First-principles data

the reaction Rh(CH2CHCHCH2)(Cp)* + O* → Rh(CH2CHCHCH)(Cp)* + OH* on Rh(100) by rev-vdW-DF2 (remark: this method missed its lab check; an adsorbate's ring lies on the surface, and has nearly left its metal) → activation barrier with respect to the separately adsorbed reactants 1.16 eV
aluminium nitride, Al-site W, charge +2, spin 1/2, about Cs symmetry, nucleus: Al with 4 N at 1.87 to 1.96 Å, 3.23 Å from the atom with the most spin by DD-PBE0 on HSE06 geometries → ²⁷Al quadrupolar coupling constant 6.27 MHz, spin density integrated over the atom's Voronoi cell 0.013 electrons
[Ru(NO3)(OH)3(H2O)2] dissolved in water, octahedral, triplet, ligand bound by 1 O; ligand, in any protonation state: nitrate by B3LYP-D4/C-PCM with no outer waters → highest ν_harm 3791 cm⁻¹
the reaction SiH3CH3* → SiH2CH3* + H* on Si-terminated tetragonal WSi2(112) precovered with 4.0 N(CH3)2 per nm², 1.24 nm² cell by rev-vdW-DF2 (remark: not checked against measurements) → reaction energy relative to isolated adsorbed species, without coadsorbate interactions -0.56 eV
initially clean monoclinic WO3(001) with 5.5 HF per nm² adsorbed, removal of one surface atom as H2O(g), surface unit cell of 1.08 nm² by RPBE//r2SCAN+rVV10 (remark: not checked against measurements; an upper bound) → lowest removal energy found among the sites, with any ligands supplied by the surface 0.75 eV
magnesium monoxide, Mg-site Pd, neutral defect with 2 unpaired electrons, concentration 1 × 10²⁰ cm⁻³ by HSE06 (partly with r2SCAN force constants) + T-matrix and Boltzmann transport (remark: the same calculation in r2SCAN missed its lab check; leaves out scattering by the defect's spin or reorientation) → LTC at room temperature with a 20 nm boundary MFP 17.2 W/m·K, LTC at room temperature with a 100 nm boundary MFP 26.1 W/m·K, LTC at room temperature with a 1000 nm boundary MFP 34.1 W/m·K
m-hafnium dioxide, Hf-site Mg neighboring Hf-site Mg, most stable geometry for each charge state by DFT-r2SCAN (remark: not checked against measurements) → lowest principal elastic dipole moment at charge -2 and E_F = E_v (positive sign: defect expands the lattice) -7.7 eV, intermediate principal value of the elastic dipole tensor (positive = expansive) for charge state -2, Fermi level at the VBM -1.3 eV, highest elastic dipole principal value for the defect with charge -2, Fermi level at the top of the valence band (expansion positive) 9.2 eV
bare β-Ga2O3(010), ordered monolayer of the thiol C8H18S (R-SH → RS* + H*, R = octyl, H* on a surface anion), Γ = 1.46 molecules nm⁻², 1/cell by rev-vdW-DF2 (remark: this kind of calculation missed its lab check; such tilts were far too large) → chain tilt angle from the surface normal 87 °